When CoNiGeSi (Pm) is calculated with DFT-PBEsol, the DOS within ~0.2 eV of E_F is 0.349 states/eV per atom. When Ag2 Ba1 S2 Se1 Te1 V1 (P1) is calculated with DFT (LDA), the DOS within ~0.2 eV of E_F is 0.430 states/eV per atom, the spin polarization ratio near the Fermi energy is 99.42 % and the largest single-site spin moment (m_max) is 1.074 μB. We ran MS-PBEl on Sc4Bi2PSe (P4/mmm) and found that its DOS within ~0.2 eV of E_F is 0.291 states/eV per atom. We ran HSEsol on B1 Ca1 Ru2 Si2 (P4/mmm) and found that its DOS within ~0.2 eV of E_F is 0.253 states/eV per atom.